Simulation summary

Formula, Space group, Case, Functional, Remark, Result
PdAu₃Al, "C2/m, No. 12", "neutral gold self-interstitial (Auᵢ), 30-atom simulation cell, with respect to the elemental phases", r2SCAN+SOC, doubtful: it includes the strain energy of another functional's geometry, formation enthalpy 2.27 eV
L12 PtNi3, Pm-3m, "(111) surface, 6.2 Å film", DFT-PBEsol, -, work function Φ 5.32 eV
AgCu₂Sn₄, -, "(10-11) film, with a thickness of about 7 Å, orientation given in the ordered crystal's own axes", DFT-HSE06, -, computed band gap Eg 0.00 eV
(010)-oriented NbW₄Mo surface, "Amm2, No. 38", 6.3 Å thick film, DFT-r2SCAN, "doubtful: the cells may differ in a second way, such as a distortion that only some of them made, so their differences needn't come from the stated change", surface energy per unit area 3.94 J/m2
(110)-oriented Li₃NbO₄ surface, "Pmn2₁, No. 31", 8.5 Å thick film, DFT-r2SCAN, -, surface energy per unit area 0.55 J/m2
Zr₄SnSe₁₀, "C2/m, No. 12", "sheet, 1L", HSE06+D3, -, electron affinity (EA) 5.23 eV
Ag4SnSe5, I4/m, "neutral Se-on-Ag antisite, 40-atom cell, from the pure elements", DFT (LDA), doubtful: it includes the strain energy of another functional's geometry, formation enthalpy 0.13 eV
Pd4Te, P-421c, "(001) surface, 11.5 Å film", vdW-DF2, -, density of states within about 0.2 eV of the Fermi energy 0.661 states/eV per atom
Ba₂SrIn, "P4/mmm, No. 123", -, BEEF-vdW, -, density of states within about 0.4 eV of the Fermi energy 1.132 states/eV per atom
PtAu₂Zn, "P4mm, No. 99", "zinc-site aluminum (Al_Zn), sublattice concentration 1/8", PET-OMat-S (machine-learned potential), -, ΔE_sub -0.93 eV
WRuCuNi, "Pmmm, No. 47", -, HSEsol, -, volume per atom 12.5 Å3/atom
Fr₂Zn₂Te₃, "P1̄, No. 2", "tellurium-site bismuth (Bi_Te) (3-fold site), sublattice concentration 1/15", DFT-PBEsol, -, computed largest eigenvalue gap in the neighborhood of the Fermi level 0.687 eV; computed energy gap between occupied and unoccupied states 0.000 eV
(110)-oriented Sr₂MgZn surface, "P4/mmm, No. 123", 13.7 Å thick film, DFT-HSE06, -, density of states within about 0.2 eV of the Fermi energy 0.718 states/eV per atom
ZrSe₂I₂, -, sheet, SCAN+rVV10, -, E_vac − E_VBM 6.10 eV
Al₂Se₅, "C2/m, No. 12", -, r2SCAN+D3(BJ), -, computed largest eigenvalue gap in the neighborhood of the Fermi level 1.555 eV; computed energy gap between occupied and unoccupied states 1.555 eV
Ti₅Pt₃, "P6₃/mcm, No. 193", "neutral vacancy on the titanium sublattice (V_Ti) (15-fold site), 32-atom supercell", r2SCAN+SOC, -, density of states within about 0.4 eV of the Fermi energy 0.997 states/eV per atom